harmonic transition-state theory on r²SCAN+rVV10//rev-vdW-DF2 predicts that H2(ads) → 2 H(ads) on the Ir(111) surface with a preadsorbed Me-amd coverage of 2.5 nm⁻² (1.61 nm² cell, Me-amd: N,N'-dimethylacetamidinate) (remark: the same calculation in rev-vdW-DF2 missed its lab check on clean surfaces' barriers; the saddle is mainly another motion than the bond's breaking) has a log₁₀ of the forward rate constant kf (s⁻¹) at 200 °C of 10.3, a log₁₀ of the forward rate constant kf (s⁻¹) at 300 °C of 10.6, a log₁₀ of the forward rate constant kf (s⁻¹) at 400 °C of 10.9, a 300 °C reverse rate constant per site at unit coverages, log10(k/s⁻¹) of 2.7 and a log10 of the reactive sticking coefficient at 300 °C, neglecting site blocking by the layer of -2.0.
harmonic transition-state theory on RPBE//rev-vdW-DF2 gives the surface step CH2CCH(CH2)O* + O* → CH2CH(O)CCH* + OH* on the (100) face of rhodium (remark: a lower path, on which other bonds change too, may exist) a base-10 logarithm of the per-site forward rate constant in s⁻¹ at 200 °C and unit coverages of 2.2, a base-10 logarithm of the per-site forward rate constant in s⁻¹ at 300 °C and unit coverages of 4.0, a base-10 logarithm of the per-site forward rate constant in s⁻¹ at 400 °C and unit coverages of 5.3 and a 300 °C reverse rate constant per site at unit coverages, log10(k/s⁻¹) of 0.0.
harmonic transition-state theory on rev-vdW-DF2 predicts that the reaction Ru(Me-amd)2(CO)2* → Ru(CH3NC(CH3)NCH2)(Me-amd)(CO)2* + H* on Ru(0001) precovered with 10.1 H per nm² (1.59 nm² cell, Me-amd: N,N'-dimethylacetamidinate) (remark: this method missed its lab check on clean surfaces' barriers; a stray imaginary mode, so a lower structure may lie near; the search may have missed a lower arrangement of the layer; may be too fast, as any rise to the separated fragments isn't counted) has a log₁₀ of the forward rate constant kf (s⁻¹) at 200 °C of 8.5, a log₁₀ of the forward rate constant kf (s⁻¹) at 300 °C of 9.4 and a log₁₀ of the forward rate constant kf (s⁻¹) at 400 °C of 10.1.
harmonic transition-state theory on RPBE//rev-vdW-DF2 predicts that the reaction Cu(P(CH3)3)(acac)* → Cu(CH3C(O)CHC(CH2)O)(P(CH3)3)* + H* on Al-terminated θ-CuAl2(001) precovered with 2.7 CH3CH(CH2)CH3 per nm² (1.83 nm² cell, acac: acetylacetonate) (remark: the surface itself rearranges; a bond is so stretched that an adsorbate may be little more than its pieces; the layer rearranges into a higher form than its reference, and a lower one may exist; an adsorbed state may be short-lived; it may split as it lands; the search may have missed a lower arrangement of the layer; may be too fast, as any rise to the separated fragments isn't counted) has a log₁₀ of the forward rate constant kf (s⁻¹) at 200 °C of -4.5, a log₁₀ of the forward rate constant kf (s⁻¹) at 300 °C of -1.4 and a log₁₀ of the forward rate constant kf (s⁻¹) at 400 °C of 0.8.
harmonic transition-state theory on optB88-vdW//rev-vdW-DF2 gives the reaction Al(C2H5)(Cp)* → Al(Cp)* + C2H5* on Al-terminated D023-ZrAl3(110) (remark: the same calculation in rev-vdW-DF2 missed its lab check on barriers; no saddle, as the path falls straight to the products) a log₁₀ of the forward rate constant kf (s⁻¹) at 200 °C of 12.7, a log₁₀ of the forward rate constant kf (s⁻¹) at 300 °C of 12.7, a log₁₀ of the forward rate constant kf (s⁻¹) at 400 °C of 12.6 and a 300 °C reverse rate constant per site at unit coverages, log10(k/s⁻¹) of 11.3.
harmonic transition-state theory on rev-vdW-DF2 predicts that the reaction HCOOH* → COOH* + H* on Mo(110) precovered with 6.2 O per nm² (1.12 nm² cell) (remark: this method missed its lab check on clean surfaces' barriers; the barrier may be too high, as the path starts above the reactants' lowest state; the layer rearranges into a higher form than its reference, and a lower one may exist) has a log₁₀ of the forward rate constant kf (s⁻¹) at 200 °C of 9.6, a log₁₀ of the forward rate constant kf (s⁻¹) at 300 °C of 10.3 and a log₁₀ of the forward rate constant kf (s⁻¹) at 400 °C of 10.8.
harmonic transition-state theory on r²SCAN+rVV10//rev-vdW-DF2 gives the reaction SiH3CH3* → CH3* + SiH3* on Si-terminated tetragonal MoSi2(112) precovered with 4.0 PF3 per nm² (surface cell area 1.24 nm²) (remark: the same calculation in rev-vdW-DF2 missed its lab check on clean surfaces' barriers; the surface itself rearranges; the layer rearranges into a lower form than its reference; the layer has a lower arrangement that the search missed; counts from the reactant's rearranged layer; the top may be too high, as its layer is in a higher form than the reactant's; the search may have missed a lower arrangement of the layer; only an estimate, as no saddle converged) a log₁₀ of the forward rate constant kf (s⁻¹) at 200 °C of -13.5, a log₁₀ of the forward rate constant kf (s⁻¹) at 300 °C of -9.2 and a log₁₀ of the forward rate constant kf (s⁻¹) at 400 °C of -6.1.
harmonic transition-state theory on rev-vdW-DF2 gives CO dissociation to C* + O* on Si-terminated NbSi2(10-12) at 13.7 nm⁻² Si precoverage (surface cell area 1.53 nm²) (remark: this method missed its lab check on clean surfaces' barriers; the surface itself rearranges; the layer has a lower arrangement that the search missed) a log₁₀ of the forward rate constant kf (s⁻¹) at 200 °C of 4.5, a log₁₀ of the forward rate constant kf (s⁻¹) at 300 °C of 6.0 and a log₁₀ of the forward rate constant kf (s⁻¹) at 400 °C of 7.1.